In<sub>2</sub>AlAs<sub>2</sub>Sb (space group Cm) by DFT (r2SCAN) → formation energy -0.36 eV per atom
LaCuNiGe2 (space group P4/nmm) by hybrid DFT (HSE06) (remark: doubtful: it includes the strain energy of another functional's geometry) → formation energy -0.70 eV per atom